{"compound": "1T-LiTiS2", "space_group": "P-3m1", "method": "DFT (PBE)", "remark": "doubtful: it includes the strain energy of another functional's geometry", "formation energy [eV/atom]": -1.44}
{"compound": "L12 Au3Ag", "space_group": "Pm-3m", "method": "AM05", "remark": "doubtful: it includes the strain energy of another functional's geometry", "formation energy [eV/atom]": -0.04}
{"compound": "Pt2Ni4FeMn", "space_group": "I4/mmm", "method": "DFT (PBEsol)", "formation energy [eV/atom]": -0.18}
{"compound": "Ga6Te3SeS2", "system": "ultrathin sheet", "method": "PET-OMAD-S (machine-learned potential)", "formation energy [eV/atom]": -0.41}
{"compound": "ordered Hf0.5Zr0.5S2", "space_group": "C2/m", "method": "DFT-LDA", "formation energy [eV/atom]": -1.82}
{"compound": "AuPd", "space_group": "R-3m", "method": "DFT (PBE)", "remark": "doubtful: it includes the strain energy of another functional's geometry", "formation energy [eV/atom]": -0.03}
{"compound": "chromium tetraboride", "space_group": "Immm", "method": "r2SCAN meta-GGA", "remark": "doubtful: it includes the strain energy of another functional's geometry", "formation energy [eV/atom]": -0.25}
{"compound": "In2AlCu3O6", "space_group": "C2/m", "method": "MACE-MPA-0 (machine-learned potential)", "formation energy [eV/atom]": -1.56}
{"compound": "Ga3Se2S", "space_group": "Cm", "system": "ultrathin sheet, 1-layer slab", "method": "PET-OMat-S+D3(BJ) (machine-learned potential)", "formation energy [eV/atom]": -0.55}
{"compound": "MgSnN2", "space_group": "P3m1", "method": "vdW-DF2", "remark": "doubtful: it includes the strain energy of another functional's geometry", "formation energy [eV/atom]": -0.40}
{"compound": "Ti2HfN3", "space_group": "C2/c", "method": "DFT (PBEsol)", "formation energy [eV/atom]": -1.94}
{"compound": "FeB-type TiSi", "space_group": "Pnma", "method": "DFT-LDA", "remark": "doubtful: it includes the strain energy of another functional's geometry", "formation energy [eV/atom]": -0.84, "experiment": "formation enthalpy = -39.2 kcal/mol (orthorhombic)"}
{"compound": "1T-tantalum(IV) sulfide", "system": "ultrathin sheet, 1-layer slab", "method": "PBE+D3(BJ)", "formation energy [eV/atom]": -1.06}
{"compound": "thallous chloride", "space_group": "Fm-3m", "method": "PET-OMAD-S (machine-learned potential)", "formation energy [eV/atom]": -0.96, "experiment": "TlCl (Pm-3m): formation enthalpy = -204.1 kJ/mol (298 K)"}
{"compound": "ZnCdSSe", "space_group": "R3m", "method": "DFT (PBEsol)", "formation energy [eV/atom]": -0.63}
{"compound": "thallium gallium sulfide", "space_group": "P3m1", "system": "ultrathin sheet, 1-layer slab", "method": "DFT-LDA", "remark": "doubtful: it includes the strain energy of another functional's geometry", "formation energy [eV/atom]": -0.39}
{"compound": "ZrHfO2STe", "space_group": "P21", "method": "MACE-MPA-0 (machine-learned potential)", "formation energy [eV/atom]": -2.30}
{"compound": "NiCo2Ti3GeSi2", "space_group": "Pm", "method": "MACE-MPA-0 (machine-learned potential)", "formation energy [eV/atom]": -0.74}
{"compound": "GaNaSi2O6", "space_group": "C2/c", "method": "r²SCAN+rVV10", "remark": "doubtful: it includes the strain energy of another functional's geometry", "formation energy [eV/atom]": -2.77}
{"compound": "WMoSe4", "space_group": "Pmma", "method": "DFT-LDA", "remark": "doubtful: it includes the strain energy of another functional's geometry", "formation energy [eV/atom]": -0.61}
{"compound": "Sn2NBr", "space_group": "Pmn21", "method": "PBE+D3(BJ)", "formation energy [eV/atom]": -0.27}
{"compound": "Zn5Se2Te3", "space_group": "R3m", "method": "DFT (PBE)", "formation energy [eV/atom]": -0.54}
{"compound": "3C-gallium(III) phosphide", "method": "MS2", "remark": "doubtful: it includes the strain energy of another functional's geometry", "formation energy [eV/atom]": -0.40, "experiment": "formation enthalpy = -24.8 kcal/mol (sphalerite, 298 K, from cell with red phosphorus, emf)"}
{"compound": "Ti2N2O", "space_group": "Cmc21", "method": "DFT (PBEsol)", "formation energy [eV/atom]": -1.90}